Simulation summary

According to r2SCAN, BaAgAuZn [R3m, no. 160] has a states at the Fermi level of 0.46 per eV per atom.